ligand-exchange equilibrium [TaO(OH)3(H2O)2] + H4SiO4 ⇌ [Ta(H3SiO4)(OH)4(H2O)] + H2O in water, ligand, in any protonation state: silicate
functional: r²SCAN-D4/SMD//B3LYP-D4 with no outer waters
remark: not checked against measurements, and ωB97M-V/SMD's mean absolute error on binding constants is 8.1 log units
log10 of the equilibrium constant at 25 °C: 5.0

pristine Cu(111), surface Cu atom (bonded to 9 Cu, and to Si and I of the adsorbate; level with the adsorbate-free surface's top heavy atom) beside reacted SiH2I2 (split into H2ISi (on Cu) and I (on Cu)), coverage = 1.14/nm2
functional: r²SCAN on r²SCAN+rVV10 geometries
remark: other products may be lower
Bader charge of Cu (ground state): -0.01 e
Bader charge of Cu (with the core hole, counting its charge): 0.52 e

MoP [P-6m2], free-standing 1.75 nm thick (0001) film, 11 atomic layers, both faces Mo-terminated, with 5.5 H atoms/nm² adsorbed in an ordered layer on the top face
functional: r2SCAN meta-GGA
remark: not checked against measurements
adsorption energy per H atom (against ½ H2, negative if bound, without zero-point energy): -0.84 eV

NbSi2 (niobium disilicide) [No. 180], V_Nb–V_Si complex
functional: r2SCAN meta-GGA
remark: not checked against measurements
binding energy (positive if they attract) (Si vacancy and Nb vacancy): 0.22 eV

the gas-phase dissociation GeMe3(OPh) → GeMe3 + OPh
functional: ωB97M-V//ωB97X-D3(BJ)
remark: not checked against measurements
bond dissociation energy at 0 K: 3.36 eV

the aqueous oxidation of the Ge-H bond of GeH(GeH3)2-H (a cluster model of germanium) by H2O2, no further explicit waters, etchant at 1 mol/L, one-step oxidation
functional: PBE0-D3(BJ)/SMD//B3LYP-D4
remark: this method missed its lab check; a closed shell was kept, though an open one is lower; B3LYP-D4 and ωB97M-V disagree, so the saddle may be misplaced; ωB97M-V's barriers for Ge and SiGe are far above those from measured etch rates
Gibbs energy barrier at 25 °C (largest rise from the reactants or any minimum reached first): 124.3 kJ/mol
log10 of the Eyring rate per bond in s⁻¹ (25 °C, 1 mol/L of etchant): -9.0

bixbyite indium oxide, vacant In site, In site, CN = 6 (O), d_avg = 2.19 Å, M = 0 μB (q = -1), 1 μB (q = -2), metastable at q = -1
functional: DD-r²SCAN
remark: one charge is never the lowest (negative U); a lower electronic state was found; the host itself traps this carrier about as well
transition level above valence band (-1/-2): 0.10 eV
transition level below conduction band (-1/-2): 3.42 eV

solid Ti(C6H6NO)2(OiPr)2 (C6H6NO has SMILES [O-]Cc1ccccn1), molecular solid crystallizing in P21/c, primitive cell containing 4 formula units
functional: rev-vdW-DF2
remark: this method missed its lab check on differences between like compounds; this functional's sublimation energies depend on the pseudopotentials
static sublimation energy (no vibrations): 156.4 kJ/mol
sublimation enthalpy at 298 K (estimated as the static energy minus 2RT): 151.5 kJ/mol
energy to separate the crystal into unrelaxed molecules: 164.0 kJ/mol
energy change of a free molecule on relaxing from its shape in the crystal: -7.6 kJ/mol

gaseous As(iPr)3
functional: PBE0-D3(BJ)
shortest As-C distance (centre to ligand): 1.991 Å
longest As-C distance (centre to ligand): 2.002 Å
intrinsic atomic orbital charge on the central As: 0.45 e
Bader charge on the central As: 0.80 e

brookite cell of 8 TiO2 units with tin on 5 of its titanium sites, single stress-free SQS cell, P1
functional: r²SCAN+rVV10
remark: not checked against measurements; the brookite cell's phonons weren't tested
mean bond length of Sn: 2.052 Å
effective coordination number of Sn: 6
mean bond length of Ti: 1.964 Å
effective coordination number of Ti: 5.9

ZrO2:Ti (Pca2₁, Ti on 6.25% of cation sites), (111) film, -2% biaxial strain, Zr30Ti2O64 SQS cell, single domain, axis 1 = long axis, axis 3 ∥ P (fluorite reference)
functional: DFT (PBEsol)
remark: not checked against measurements
elastic constant C11: 401 GPa
elastic constant C22: 380 GPa
elastic constant C33: 355 GPa
elastic constant C23: 127 GPa
elastic constant C13: 125 GPa
elastic constant C12: 168 GPa

bare W(110) surface, reaction Mo(CO)6 → Mo(CO)5* + CO* at a full inhibitor layer of 1,3-dimethylimidazol-2-ylidene (bound by IMe → C5H7N2* + ½ H2; 3.4 per nm²), 1.48 nm² supercell
functional: rev-vdW-DF2//r²SCAN+rVV10
remark: not checked against measurements; other bonds change too; the top may be a constrained point on the way into the layer
transition-state energy (relative to the separated reactants): -0.40 eV
shift of the transition-state energy by the inhibitor (inhibited less uninhibited surface, each at its best site): 4.44 eV

free-standing monolayer 1T-HfS2
functional: r²SCAN+rVV10 + spin-orbit coupling
remark: such values missed their lab check
valence band maximum relative to the vacuum level: -6.64 eV

Si(100)-(2×1), with one H on each dimer atom, band of the antisymmetric C-H stretch of CH2 bonded to C and N (one mode per cell) at the reacting site after the step Si-H* + Hf(NEtMe)4 → Si-Hf(NEtMe)3* + HNEtMe, 1.2 nm² cell
functional: r²SCAN+rVV10
remark: not checked against measurements; this method's intensities are noisy on Si and Ge, and weak ones by twofold or more; the product may have lower forms
infrared intensity (per cell, field normal to the surface): 4.7 km/mol

h-BN-like GaN with 16.7% La substitution on the cation sublattice, layers constrained to be planar, in-plane lattice fixed to that of wurtzite (0001) at -1% biaxial strain, one Ga40La8N48 special quasirandom structure
functional: r2SCAN meta-GGA
remark: not checked against measurements
energy relative to the wurtzite film: 449.2 meV per formula unit

TiN(100) (clean surface), reaction [C6H13S]* + Ru(EtCp)2 → EtCp* + [C6H13S]Ru(EtCp) (Ru(EtCp)2 = bis(ethylcyclopentadienyl)ruthenium) at a full inhibitor layer of hexanethiol (bound by HexSH → C6H13S* + ½ H2; 5.6 per nm²), 1.78 nm² supercell, gas pressure 10 Pa
functional: transition-state theory on optB88-vdW//r²SCAN+rVV10
remark: not checked against measurements; a surface atom is drawn up, over an unknown barrier; from a constrained structure, not a true saddle; its electronic state is in doubt; with estimated vibrations
log10 of the rate constant of the reaction from the adsorbed state in s⁻¹ (250 °C): -88.9

amorphous In-Ga-Zn oxide (In:Ga:Zn = 5:1:3), O atom (bonded to 3 In; 3.08 Å from the defect) at an O vacancy holding one H (charge +1; as H on metal; the missing O was bonded to 3 In and 1 Zn; nearest metals In at 2.0 Å, In at 2.2 Å, Zn at 2.2 Å, In at 2.7 Å and In at 3.5 Å)
functional: r2SCAN meta-GGA
remark: not checked against measurements; a learned potential made the glass; without the cell's charged background, about 0.2 eV higher per unit of positive charge; with the core hole its sign may differ
initial-state O 1s binding-energy shift (relative to its element's mean in the defect-free film): -0.27 eV
initial-state O 1s binding-energy shift (relative to the same atom without the defect): -0.01 eV

BH2OC(CH3)(CHC(CH3)(O)) adsorbed on the Ir(211) surface
functional: r²SCAN+rVV10//rev-vdW-DF2
remark: the same calculation in rev-vdW-DF2 missed its lab check; a bond is so stretched that an adsorbate may be little more than its pieces; some starts fell apart, so it may be short-lived
adsorption energy (negative if bound): -3.25 eV
formation energy (against BH3(g), H2O(g), CH4(g) and H2(g)): 1.00 eV

WN [Pm-3m], Mn on W's site
functional: r2SCAN meta-GGA
Bader charge of Mn: 1.10 e
magnetic moment of Mn: 2.31 μB
relaxation volume: -3.7 Å³
shortest Mn-N distance: 2.01 Å

amorphous In-Ga-Zn-O (In:Ga:Zn = 1:1:2), O atom (bonded to 2 Ga and 1 Zn; 3.70 Å from the defect) at an O vacancy holding one H (charge -1; as H on metal; the missing O was bonded to 1 In, 1 Ga and 2 Zn; nearest metals In at 1.7 Å, In at 2.1 Å, Zn at 2.2 Å, Ga at 2.7 Å and Zn at 3.2 Å)
functional: r2SCAN meta-GGA
remark: such values missed their lab check; a learned potential made the glass; metals trap two of the electrons, and in HSE06 such forms are almost never as stable as charge +1; includes a lasting rearrangement of the glass
quadrupole coupling C_Q of ¹⁷O: 4.22 MHz
field-gradient asymmetry η: 0.51

0.781 at.% B-substituted Ge (Fd-3m, impurity density 3.4×10²⁰ cm⁻³), periodic dopants in charge state q = 0, undoped lattice parameters from r2SCAN, w/o SOC, CB edge taken as E_c(L)
functional: LAK on r²SCAN geometries
remark: not checked against measurements
Fermi level below the valence band edge: 0.206 eV
Fermi level below the conduction band edge: 0.942 eV

bare Ru(0001) surface, dicarbonyl(cyclopentadienyl)(ethyl)ruthenium adsorbed on a full inhibitor layer of butanethiol (bound by BuSH → C4H9S* + ½ H2; 5.7 per nm²), 1.57 nm² supercell, gas pressure 10 Pa
functional: transition-state theory on optB88-vdW//r²SCAN+rVV10
remark: not checked against measurements; with estimated vibrations
log10 of the equilibrium fractional coverage by the intact molecule, ignoring reactions (250 °C): -10.1

InAs (indium arsenide), Cd replacing In
functional: DD-RSH-CAM
remark: this method missed its lab check
highest stable charge: 0.00 e
lowest stable charge: -1 e

Si etch reaction in which HF2⁻(aq) accompanied by NH4⁺(aq) cleaves the Si-Si bond of the model cluster Si(SiH3)(OH)2-SiH3, 1 M pre-complexed etchant, +3 explicit H2O, associative route
functional: r²SCAN-D4/SMD//B3LYP-D4
remark: this method missed its lab check
Gibbs energy barrier at 25 °C (largest rise from the reactants or any minimum reached first): 53.0 kJ/mol
log10 of the Eyring rate per bond in s⁻¹ (25 °C, 1 mol/L of preassociated etchant): 3.5

gas-phase silylation WH2Cp2 + SiH4 → WH2(SiH3)Cp + CpH
functional: transition-state theory with Eckart tunneling on PBE0-D3(BJ)//ωB97X-D3(BJ)
remark: not checked against measurements; in ωB97M-V at 300 °C it's limited by the products' separation, so only an upper bound; a ground state's spin is unsure; needs a change of spin, so may be far slower; strong spin-orbit coupling is left out
log10 of the rate constant in cm³ molecule⁻¹ s⁻¹ (100 °C, singlet path, high-pressure limit): -46.8
log10 of the rate constant in cm³ molecule⁻¹ s⁻¹ (200 °C, singlet path, high-pressure limit): -38.0
log10 of the rate constant in cm³ molecule⁻¹ s⁻¹ (300 °C, singlet path, high-pressure limit): -32.2
log10 of the rate constant in cm³ molecule⁻¹ s⁻¹ (400 °C, singlet path, high-pressure limit): -28.1

O vacancy near the amorphous HfO2/amorphous InGaZn4O7 interface, 5.4 Å into the amorphous HfO2 from interface 1, total charge +1, reaction: H in the O vacancy → the vacancy + H on a nearby anion
functional: r2SCAN meta-GGA
remark: one path at one site in one model; not checked against measurements
forward barrier: 2.27 eV
reverse barrier: 0.39 eV
reaction energy (final less initial state): 1.88 eV

antipolar orthorhombic (Pbca) HfO2 with uncompensated vacancies on 3.12% of the O sites, clamped to the polar phase's (111) plane at -2% biaxial strain, in its own lowest orientation, Hf32O62 cell
functional: r²SCAN+rVV10
effective coordination number of Hf: 6.6
mean bond length of Hf: 2.117 Å
effective coordination number of O: 3.4
mean bond length of O: 2.115 Å

manganese substituted for silicon at the Σ11 (113)[1-10] symmetrical tilt grain boundary in fluorite-structured CoSi2, one impurity atom per 0.94 nm²
functional: DFT (PBEsol)
remark: not checked against measurements
segregation energy from a substitutional site in bulk CoSi2 (negative if bound) (most stable site): -0.22 eV

W_5 cluster on β-Si3N4(10-10) with 4.5 NH2 and 4.5 NH groups per nm², most stable cluster geometry obtained, surface reaction not included
functional: DFT (PBEsol)
remark: the same calculation in r2SCAN+rVV10 missed its lab check; may include a change of the surface itself; rests on an intact structure that is metastable against reacting with the surface
binding energy per atom against isolated adatoms (positive if bound): 4.67 eV
energy to detach one atom as an isolated adatom: 6.54 eV

rutile cell of 8 TiO2 formula units with 2 Ti replaced with Gd and 1 O atom removed, stress-free orthorhombic cell (Imm2), most stable ordering examined
functional: DFT (PBEsol)
remark: not checked against measurements; its symmetry isn't settled
lowest zone-center optical phonon (23-atom cell, no LO-TO splitting): 12 cm-1
highest zone-center optical phonon (23-atom cell, no LO-TO splitting): 814 cm-1

gas-phase dissociative electron attachment e⁻ + GaMe(OMe)2 → GaMe(OMe) + OCH3⁻
functional: CCSD(T)//ωB97X-D3(BJ)
remark: not checked against measurements
thermochemical threshold energy at 0 K: 2.47 eV

the second transition state in the aqueous cleavage of the Ga-N bond of Ga(OH)2(H2O)-NHGa(OH)2(H2O) (a cluster model of GaN) by HF with H3O⁺, 3 further explicit waters, etchant at 1 mol/L, its parts already together, a path on which the metal first binds the new group; at this point: Ga-N breaks
functional: B3LYP-D4/C-PCM
Ga-N distance (bond to the leaving group): 2.982 Å
magnitude of the imaginary frequency: 145 cm-1